Calculated properties

HfPd2Sr (space group No. 123) | optB86b-vdW | volume per atom 21.3 Å3/atom
LaMo2N6Y (space group No. 6), uniaxially strained by +2.4% along [001] | M06-HF | calculated direct gap Eg,dir 7.828 eV
GaPt2Ti (space group No. 194) | r2SCAN | average DOS within approximately ±0.2 eV of the Fermi level 0.483 states/eV per atom
ditungsten boride (W2B) (space group No. 140), +0.75% (110) biaxial strain | r2SCAN | cell length a 5.566 Å | length of lattice vector c 4.793 Å | ρ 16.93 g/cm³ | mean nearest-neighbour (NN) spacing 2.385 Å | distance from boron to the closest atom in its first coordination shell 2.379 Å | maximum first-shell bond length around boron 2.398 Å [lab value: unstrained W2B (I4/mcm): density = 17.13 g/cm³ (X-ray density); unstrained W2B (tI12, I4/mcm): a = 5.56 Å]